Calculated properties

B3PW91 gives Ba₂As₃P₃ (Cm) a mixing enthalpy with respect to C2/m BaP₃ and C2/m BaAs₃ of 37.15 meV atom⁻¹.